DFT results

Task: estimate the r²SCAN result for cubic Ta6RuGa [Pm-3, no. 200].
Answer: mean Bader charge (Ta) 0.43 e, mean Bader charge (Ru) -1.72 e and mean Bader charge (Ga) -0.87 e

Task: estimate the r²SCAN result for tetragonal Y4CSe3 [I4/mmm, no. 139].
Answer: mean Bader charge (Y) 1.75 e, mean Bader charge (C) -2.31 e and mean Bader charge (Se) -1.57 e

Q: What does r2SCAN+rVV10 give for rhombohedral HfTe2 [R-3m, no. 166]?
A: The mean Bader charge (Hf) is 1.82 e and the mean Bader charge (Te) is -0.91 e.

Q: What does r2SCAN+rVV10 give for Y8SiBi3Te4 [R-3m]?
A: The mean Bader charge (Y) is 1.69 e, the mean Bader charge (Si) is -2.26 e, the mean Bader charge (Bi) is -1.77 e and the mean Bader charge (Te) is -1.49 e.

Q: What does r²SCAN give for cubic Ti6AuGa [Pm-3, no. 200]?
A: The mean Bader charge (Ti) is 0.72 e, the mean Bader charge (Au) is -2.55 e and the mean Bader charge (Ga) is -1.75 e.

Task: estimate the r2SCAN+rVV10 result for trigonal CaBrCl [P3m1, no. 156].
Answer: mean Bader charge (Ca) 1.58 e, mean Bader charge (Br) -0.77 e and mean Bader charge (Cl) -0.81 e

Task: estimate the r²SCAN result for monoclinic BaPd3Ag9 [C2/m, no. 12].
Answer: mean Bader charge (Ba) 1.33 e, mean Bader charge (Pd) -0.34 e and mean Bader charge (Ag) -0.03 e

Q: What does r²SCAN give for orthorhombic Sr6InGe2 [Immm, no. 71]?
A: The mean Bader charge (Sr) is 1.17 e, the mean Bader charge (In) is -2.30 e and the mean Bader charge (Ge) is -2.03 e.